DFT (r2SCAN) run on Sc3AlO6 (R-3), Br substituting for O (site 2 of 2), 1 in 24 finished: total spin moment per cell = 1 μB, largest atomic spin magnetic moment = 0.206 μB
r2SCANh run on tantalum niobium vanadium nitride TaNb4V2N7 (#187), C replacing N (C_N) (site 2 of 4), 3.57% C (remark: doubtful) finished: total spin moment per cell = 0.500 μB, largest atomic spin magnetic moment = 0.053 μB
DFT-PBEsol run on Cs2NaIrCl6 (P-3m1), Se substituting for Cl, 1 in 18 finished: total spin moment per cell = 1 μB, largest atomic spin magnetic moment = 0.343 μB
DFT (LDA) run on Al3In4P2As5 (#1), neutral vacant P site (Va_P) (next to 3 Al and 1 In), 28-atom cell (remark: doubtful) finished: total spin moment per cell = 0.000 μB, largest atomic spin magnetic moment = 0.000 μB
DFT-PBEsol run on potassium barium bismuth oxide KBa4Bi3O (#140), neutral vacant Ba site (Va_Ba) (site 2 of 2), 36-atom cell (remark: doubtful: it relaxed to a cell whose proportions differ from the given one's by over 8%) finished: total spin moment per cell = 1.468 μB, largest atomic spin magnetic moment = 0.130 μB
r2SCAN+rVV10 run on potassium manganese sulfide K2Mn3S4 (#13), neutral vacant K site (Va_K) (site 2 of 2), 36-atom cell (remark: not the ground state) finished: total spin moment per cell = 59 μB, largest atomic spin magnetic moment = 4.339 μB
DFT-PBEsol run on geikielite (magnesium titanate), Lu replacing Ti (Lu_Ti), 1 in 8 finished: total spin moment per cell = 1 μB, largest atomic spin magnetic moment = 0.103 μB
DFT (r2SCAN) run on BaZnSe2 (P42/m), Ga substituting for Zn, 1 in 8 finished: total spin moment per cell = 1 μB, largest atomic spin magnetic moment = 0.223 μB
HSE12s run on corundum-type V2O3 (R-3c), P substituting for O, 1 in 24 finished: total spin moment per cell = 31 μB, largest atomic spin magnetic moment = 1.693 μB
DFT (r2SCAN) run on cesium trifluoromethoxide (#14), neutral vacant F site (Va_F) (2-fold site), 24-atom cell finished: total spin moment per cell = 1 μB, largest atomic spin magnetic moment = 0.222 μB
DFT (LDA) run on Ga4In3P5As2 (#160), Si replacing Ga (Si_Ga) (site 3 of 4), 1 in 12 (remark: doubtful) finished: total spin moment per cell = 0.000 μB, largest atomic spin magnetic moment = 0.000 μB
DFT (r2SCAN) run on Bi2MnMgS4Br2 (#12), P replacing S (P_S) (4-fold site), 1 in 12 (remark: not the ground state) finished: total spin moment per cell = 14 μB, largest atomic spin magnetic moment = 4.464 μB
DFT-PBEsol run on calcium vanadium oxide CaV2O5 (#59), N replacing O (N_O) (next to 1 V), 1 in 20 (remark: not the ground state) finished: total spin moment per cell = 7 μB, largest atomic spin magnetic moment = 0.733 μB
r2SCAN+D3(BJ)-ATM run on rhombohedral barium titanate, Ru replacing Ti (Ru_Ti), 1 in 9 finished: total spin moment per cell = 2 μB, largest atomic spin magnetic moment = 1.227 μB
DFT (LDA) run on Rb2ScInCl6 (R-3), neutral Cl interstitial, 30-atom cell finished: total spin moment per cell = 1 μB, largest atomic spin magnetic moment = 0.587 μB
PBEsol+U run on MnLa4OSe6 (#186), Hf replacing La (Hf_La) (site 1 of 2), 1 in 8 (remark: doubtful: the moment doesn't fit the electron count, so bands are partly filled on this k-mesh) finished: total spin moment per cell = 9.237 μB, largest atomic spin magnetic moment = 4.516 μB